Computed values

r2SCAN run on HgCuSBr [Pbam] finished: electrons per atom (filled shells, Cu 3d) = 9.8, band centre from the valence band top (filled shells, Cu 3d) = -1.58 eV, electrons per atom (filled shells, Hg 5d) = 9.9, band centre from the valence band top (filled shells, Hg 5d) = -7.33 eV, electrons per atom (filled shells, S 3p) = 4.8, band centre from the valence band top (filled shells, S 3p) = -4.31 eV
r2SCAN run on CdPbK2F6 [P21/c] finished: electrons per atom (filled shells, Cd 4d) = 9.9, band centre from the valence band top (filled shells, Cd 4d) = -5.96 eV, electrons per atom (filled shells, F 2p) = 5.7, band centre from the valence band top (filled shells, F 2p) = -2.74 eV
r2SCAN run on MgAl3 [Pm-3m] finished: electrons per atom (filled shells, Al 3p) = 2.4, band centre from the Fermi level (filled shells, Al 3p) = -3.82 eV
r2SCAN+U run on CeScB2O6 [R-3] finished: electrons per atom (filled shells, Ce 5d) = 1.0, band centre from the valence band top (filled shells, Ce 5d) = -5.29 eV, electrons per atom (filled shells, Ce 4f) = 1.2, band centre from the valence band top (filled shells, Ce 4f) = -0.29 eV, electrons per atom (filled shells, Sc 3d) = 1.1, band centre from the valence band top (filled shells, Sc 3d) = -5.31 eV
r2SCAN run on AlAu3La4 [Pmm2] finished: electrons per atom (filled shells, La 5d) = 2.2, band centre from the Fermi level (filled shells, La 5d) = -2.02 eV, electrons per atom (filled shells, La 4f) = 0.2, band centre from the Fermi level (filled shells, La 4f) = -1.82 eV, electrons per atom (filled shells, Au 5d) = 9.5, band centre from the Fermi level (filled shells, Au 5d) = -5.03 eV
r2SCAN run on NaMg2Se2O7H [Pnma] finished: electrons per atom (filled shells, H 1s) = 0.3, band centre from the valence band top (filled shells, H 1s) = -5.43 eV, electrons per atom (filled shells, Se 4p) = 2.1, band centre from the valence band top (filled shells, Se 4p) = -4.53 eV, electrons per atom (filled shells, O 2p) = 5.1, band centre from the valence band top (filled shells, O 2p) = -2.41 eV
r2SCAN+rVV10 run on C16H16CdN6O8 [P-1] finished: electrons per atom (filled shells, Cd 4d) = 10, band centre from the valence band top (filled shells, Cd 4d) = -6.42 eV, electrons per atom (filled shells, C 2p) = 2.7, band centre from the valence band top (filled shells, C 2p) = -5.10 eV, electrons per atom (filled shells, O 2p) = 4.6, band centre from the valence band top (filled shells, O 2p) = -3.09 eV
r2SCAN run on Pd2ScSb [Fm-3m] finished: electrons per atom (filled shells, Sb 5p) = 3.7, band centre from the Fermi level (filled shells, Sb 5p) = -4.21 eV
r2SCAN+rVV10 run on AcY2K3Se6 [C2/m] finished: electrons per atom (filled shells, Se 4p) = 4.9, band centre from the valence band top (filled shells, Se 4p) = -1.30 eV
r2SCAN+rVV10 run on SnY4Se2 [Cmcm] finished: electrons per atom (filled shells, Se 4p) = 4.5, band centre from the Fermi level (filled shells, Se 4p) = -5.01 eV
r2SCAN run on Ga3Pt4TiSr2 [P-4m2] finished: electrons per atom (filled shells, Ti 3d) = 2.8, band centre from the Fermi level (filled shells, Ti 3d) = -2.20 eV, electrons per atom (filled shells, Pt 5d) = 9.0, band centre from the Fermi level (filled shells, Pt 5d) = -3.78 eV, electrons per atom (filled shells, Ga 4s) = 1.4, band centre from the Fermi level (filled shells, Ga 4s) = -6.82 eV
r2SCAN run on Hf2V4Zn3C3 [C2/c] finished: electrons per atom (filled shells, C 2p) = 3.3, band centre from the Fermi level (filled shells, C 2p) = -4.24 eV